First-principles data

We ran DFT-PBEsol on zinc-blende CdS ((001) biaxial strain, ε$_{∥}$ = +2.4%, ε$_{⊥}$ = 0) (remark: doubtful) and found that its energy difference ΔE with respect to the unstrained lattice is 9.839 meV per atom.